Computed values

orthorhombic Mo₃W₂Nb (space group Cmm2, orthorhombic), -3% biaxial strain in the (010) plane | PBE | volume: 15.7 Å³/atom
monoclinic IrRuNa₄O₆ (space group C2, monoclinic), +1.5% uniaxial strain along [100], other dimensions held | PBEsol | largest spin moment on one atom: 1.499 μB | energy relative to the unstrained cell: 1.332 meV/atom | uniaxial stress, positive in tension: 2.907 GPa